Crystal & Symmetry & Case & Functional & Remark & Work function [eV] & expt. \\
\hline
orthorhombic PtSi & Pnma & (001) surface, 12.0 Å film & GGA-PBEsol & - & 4.8 & PtSi (Pnma): work function = 5.4 eV (300 K) \\
Ru$_2$PtNi(110) surface & P4mm & film 5.7 angstroms in thickness & GGA-PBE & - & 5.0 & - \\
silica & - & thin (100)-oriented layer, thickness ~8 Å, Se replacing the outermost O atoms & GGA-PBEsol & doubtful & 3.7 & - \\
Pt$_2$Si$_3$(0001) surface & P6$_3$/mmc & film 12.1 angstroms in thickness & rSCAN & - & 4.4 & - \\
L12 ZrIr3 & Pm-3m & (111) surface, 9.2 Å film & r²SCAN & - & 4.7 & - \\
CoFe & - & (100) film, about 8 Å thick & GGA-PBE & - & 4.0 & - \\
ordered SnSe$_{0.5}$Te$_{0.5}$(11$\bar{2}$0) surface & R$\bar{3}$m & film 6.5 angstroms in thickness & GGA-PBE & - & 4.1 & - \\
Hf$_3$VSe$_8$ & C2/m & 2D form, layer number N = 1 & PBE+rVV10L & doubtful & 5.2 & - \\
L11 NiCu(10$\bar{1}$0) surface & - & film 3.6 angstroms in thickness & vdW-DF-C09 & - & 4.9 & - \\
TiP & P63/mmc & (11-20) surface, 3.5 Å film & GGA-PBEsol & - & 5.0 & - \\
CoPI & Pca2$_1$ & 2D form, 2L & rev-vdW-DF2 & - & 5.1 & - \\
NiAs-type palladium antimonide(11$\bar{2}$0) surface & - & film 8.1 angstroms in thickness & optB88-vdW & - & 4.8 & - \\